First-principles data

r2SCAN+rVV10 predicts that bis(cyclopentadienyl)dihydridomolybdenum adsorbed on amorphous Al2O3 with 7.2 OH per nm² (1.11 nm² cell) (remark: one patch of a glass that a learned potential made; the slab has a lower form) has a minimum interatomic distance between H of the adsorbed molecule and Al of the substrate surface of 1.94 Å, an adsorption-induced elongation of the molecule's longest-stretched Mo-C bond of 5 % and a net Bader charge on the adsorbed molecule of 0.03 e.